With DFT (r2SCAN), we obtain for an O atom (bonded to 2 Ga and 1 Zn; 3.60 Å from the defect) at an O vacancy (charge +2; the missing O was bonded to 3 Ga; nearest metals Ga at 1.9 Å, Ga at 2.8 Å, Ga at 2.9 Å, Ga at 3.1 Å and Ga at 3.6 Å) in amorphous Ga-Zn oxide (Ga:Zn = 5:1) (remark: such values missed their lab check; a learned potential made the glass; includes a lasting rearrangement of the glass) a ¹⁷O quadrupole coupling constant (C_Q) of 4.96 MHz and a quadrupole asymmetry parameter η of 0.58.
Calculations on perovskite SrZrO3 with 1 Zr replaced by Zn and 2 Sr by La in a supercell of 8 formula units (lowest arrangement found, stress-free, space group P1, pseudocubic axes a ≤ b ≤ c) with PBEsol on r2SCAN+rVV10 geometries (remark: not checked against measurements) yield a mean Z*aa(O) of -2.73 e, an average O Born charge Z* parallel to b of -2.77 e and an avg. O Born effective charge (BEC, cc component) of -2.76 e.
Calculations on a Zn atom (bonded to 5 O; to 4 O without the defect; 2.80 Å from the defect) at an O vacancy (charge +2; the missing O was bonded to 2 In and 2 Zn; nearest metals In at 2.4 Å, In at 2.4 Å, Zn at 2.5 Å, Zn at 2.5 Å and Zn at 2.8 Å) in amorphous In-Zn-O with In:Zn = 1:2 with HSE06 on r2SCAN geometries (remark: such values missed their lab check; a learned potential made the glass; includes a lasting rearrangement of the glass) yield a ⁶⁷Zn quadrupole coupling constant (C_Q) of -20.1 MHz.
With DFT (PBEsol), we obtain for the band of the O-H stretch of hydrogen-bonded OH bonded to Hf (one mode per cell) at the reacting site before the step O-H* + O-Hf(OH)3* → (O)2Hf(OH)2* + H2O (earlier: HfCl4 binds at O-H and loses Cl as HCl, then H2O replaces the grafted group's Cl with OH, releasing HCl (three times)) on amorphous SiO2 with 4.1 OH/nm² (1.5 nm² cell) (remark: one small patch, and a learned potential made the glass) a mean bond distance of the stretching bonds of 0.978 Å.
With RPBE//r2SCAN+rVV10, we obtain for the reaction Cd* + 2 F* + TMEDA(g) → Cd vacancy + CdF2(TMEDA)(g) (TMEDA = tetramethylethylenediamine) at a top Cd atom (originally bonded to 7 F) on CdF2(111) (1.50 nm² cell) (remark: not checked against measurements) an energy of the overall reaction per atom removed of 1.51 eV.
With rev-vdW-DF2 on r2SCAN+rVV10 geometries, we obtain for the reaction Si-O + CH3OH → Si-OCH3 + H-O of one molecule with one Si-O bond in organosilicate glass (SiCOH) with one methyl group to each Si (modelled as Si22C22O33H66) (at one 1.63 Å bond picked as typical, with the attacked Si bonded to 3 O and 1 C, and the leaving O to 2 Si at an angle of 130° to the bond) (remark: the same calculation in r2SCAN+rVV10 missed its lab check on reaction energies; the glass is a bond-switching model) an energy change on reaction, starting from the free gas and the gas-free glass (negative when favoured) of 0.16 eV.
With r2SCAN with half a core hole, we obtain for an O atom (neighbours Ga at 1.86 Å (which has 4 O), Ga at 2.02 Å (5 O), In at 2.12 Å (6 O), In at 2.18 Å (6 O)) in amorphous multicomponent oxide with In, Ga and Zn cations in a mole ratio of 3:2:1 (defect-free, quenched sample 5, 1 eV broadening, energy scale calibrated to ZnO's measured peak) (remark: not checked against measurements; a learned potential made the glass) an O K-edge XAS peak cross-section (1st of 2 peaks) of 1.25 Mb and a peak absorption cross section at the oxygen K edge (2nd peak out of 2) of 0.90 Mb.
With rev-vdW-DF2, we obtain for a bilayer of SnSSe (S-Sn-Se from the bottom) in AbC BaC stacking (sites lettered from the bottom, anions in capitals) (remark: not checked against measurements; sensitive to the choice of valence shells) a relative energy ΔE (reference: AbC AcB stacking) of -10.86 meV per unit cell and a van der Waals gap (distance between facing atomic planes) of 2.874 Å.